First-principles data

When AgGa3As2Te2 (P-4m2) is calculated with hybrid DFT (HSE06), the calculated minimum direct band gap is 0.76 eV and the calculated electronic band gap E_g with SOC included is 0.60 eV.
We ran hybrid DFT (HSE06) on KSrBiHfO6 (F-43m) and found that its calculated minimum direct band gap is 3.28 eV.
In experiments on MgGeP2 (sphalerite, F-43m), the band gap is 2.0 eV and the density is 2.92 g/cm³ (298 K, X-ray). When MgGeP2 (I-42d, No. 122) is calculated with HSEsol, the calculated minimum direct band gap is 1.95 eV, the calculated electronic band gap E_g with SOC included is 1.95 eV, the density is 3.05 g cm⁻³ and the ΔE vs. competing phases is 16 meV per atom.
When GaBF4 (I-42m, No. 121) is calculated with hybrid DFT (HSE06), the calculated minimum direct band gap is 6.23 eV.